| crystal | symmetry | case | theory | remark | computed band gap [eV] |
|---|---|---|---|---|---|
| SmOF | P4/nmm | - | HSE06 | doubtful | 3.81 |
| double perovskite MgLa2GeO6 | - | - | PBEsol | - | 4.44 |
| cubic Co8TiMn3Ga4 | Pm-3m | - | PBEsol | - | 0.00 |
| monoclinic LiAg2TaSe4 | C2 | - | HSE06 | - | 0.00 |
| CS14 | R-3m | at 4.5 GPa | HSE06+D3(BJ) | - | 3.13 |
| InAl5P2As4 | Cm | - | PBEsol+D3 | - | 1.20 |
| rhombohedral Pb2Cd2SSe3 | R3m | - | PBEsol | - | 0.73 |
| trigonal ZrMo3S6Te2 | P3m1 | - | HSE12s | - | 0.00 |
| cubic HfTa | Pm-3m | -2.25% (001) biaxial strain | HSE06 | - | 0.00 |
| rhombohedral Y3Lu3Zn2N2 | R-3m | - | r2SCAN | - | 0.00 |
| cubic Sc2Ti6N | Fm-3m | - | PBEsol | - | 0.00 |
| monoclinic Rb3NaAu2Sb2 | Pm | - | r2SCAN | - | 1.03 |